Computed values

## bare (111)-oriented aluminum surface, ordered monolayer of the phosphonic acid C6H7O3P (R-PO(OH)2 → RPO3* + H2, R = phenyl), 4.15 molecules/nm², 2 per cell
rev-vdW-DF2 results
average number of bonds formed with the substrate: 3 per molecule
average adsorbate–substrate bond length d(O–Al): 1.86 angstrom

## bare rutile SnO$_2$(110), ordered monolayer of the phosphonic acid C6H7O3P (R-PO(OH)2 → RPO3H* + H*, R = phenyl, H* on a surface anion), 3.11 molecules/nm², 2 per cell
rev-vdW-DF2 results
remark: sensitive to the slab's thickness; a proton has passed between the heads, so the equation gives their average form
average number of bonds formed with the substrate: 1.5 per molecule
average adsorbate–substrate bond length d(O–Sn): 2.10 angstrom

## bare Ni(111), ordered monolayer of the thiol C6H6S (R-SH → RS* + ½ H2, R = phenyl), 4.81 molecules per nm², 2 per cell
rev-vdW-DF2 results
average number of bonds formed with the substrate: 3 per molecule
average adsorbate–substrate bond length d(S–Ni): 2.20 angstrom

## bare (111)-oriented silver surface, ordered monolayer of the phosphonic acid C6H2F5O3P (R-PO(OH)2 → RPO3H* + ½ H2, R = pentafluorophenyl), 3.47 molecules/nm², 2 per cell
rev-vdW-DF2 results
average number of bonds formed with the substrate: 3.5 per molecule
average adsorbate–substrate bond length d(O–Ag): 2.44 angstrom

## bare (111)-oriented gold surface, ordered monolayer of the phosphonic acid C12H11O3P (R-PO(OH)2 → RPO3H* + ½ H2, R = biphenyl-4-yl), 3.92 molecules/nm², 2 per cell
rev-vdW-DF2 results
remark: without the herringbone reconstruction
average number of bonds formed with the substrate: 2 per molecule
average adsorbate–substrate bond length d(O–Au): 2.28 angstrom

## bare AlN(10-10), ordered monolayer of the thiol C7H8S (R-SH → RS* + H*, R = benzyl, H* on a surface anion), 4.32 molecules per nm², 2 per cell
rev-vdW-DF2 results
average number of bonds formed with the substrate: 1.5 per molecule
average adsorbate–substrate bond length d(S–Al): 2.39 angstrom

## bare (110)-oriented niobium surface, ordered monolayer of the carboxylic acid C7H6O2 (R-COOH → RCOO* + ½ H2, R = phenyl), 5.21 molecules/nm², 2 per cell
rev-vdW-DF2 results
remark: a carboxylate has bent over, and binds through its carbon too
average number of bonds formed with the substrate: 8.5 per molecule
average adsorbate–substrate bond length d(O–Nb): 2.24 angstrom
average adsorbate–substrate bond length d(C–Nb): 2.52 angstrom

## Ge(111) surface whose outermost atoms are each bonded to one terminal H, ordered monolayer of the alkene C8H8 (Ge-H* + R-CH=CH2 → Ge-CH2CH2R*, R = phenyl), 4.81 molecules/nm², 2 per cell
rev-vdW-DF2 results
average number of bonds formed with the substrate: 1 per molecule
average adsorbate–substrate bond length d(C–Ge): 2.00 angstrom

## bare (111)-oriented platinum surface, ordered monolayer of the phosphonic acid C6H2F5O3P (R-PO(OH)2 → RPO3H* + ½ H2, R = pentafluorophenyl), 3 molecules/nm², 1 per cell
rev-vdW-DF2 results
average number of bonds formed with the substrate: 2 per molecule
average adsorbate–substrate bond length d(O–Pt): 2.17 angstrom

## bare CoSi2(111), ending in a Si-Co-Si trilayer, ordered monolayer of the thiol C6H6S (R-SH → RS* + ½ H2, R = phenyl), 3.28 molecules/nm², 2 per cell
rev-vdW-DF2 results
average number of bonds formed with the substrate: 2 per molecule
average adsorbate–substrate bond length d(S–Si): 2.24 angstrom
average adsorbate–substrate bond length d(S–Co): 2.33 angstrom

## α-quartz SiO$_2$(0001) slab with a geminal hydroxyl coverage of 9.7 OH/nm², ordered monolayer of the aminosilane C11H19NSi (O-H* + R-SiMe2(NMe2) → O-SiMe2R* + HNMe2, R = benzyl), 3.25 molecules/nm², 2 per cell
rev-vdW-DF2 results
average number of bonds formed with the substrate: 1 per molecule
average adsorbate–substrate bond length d(Si–O): 1.69 angstrom

## bare Ta(110), ordered monolayer of the carboxylic acid C7HF5O2 (R-COOH → RCOO* + ½ H2, R = pentafluorophenyl), 3.72 molecules per nm², 2 per cell
rev-vdW-DF2 results
remark: a carboxylate has bent over, and binds through its carbon too
average number of bonds formed with the substrate: 7.5 per molecule
average adsorbate–substrate bond length d(O–Ta): 2.17 angstrom
average adsorbate–substrate bond length d(C–Ta): 2.57 angstrom